Computed values

## ordered RuGe0.5Si0.5 (100) surface (P21, no. 4), 19.2 Å slab
PBE results
γ_surf: 1.77 J m⁻²

## sodium niobium oxide (NaNbO3) (R3c, no. 161), (11-20) slab, 8.1 Å slab
LDA results
γ_surf: 1.28 J m⁻²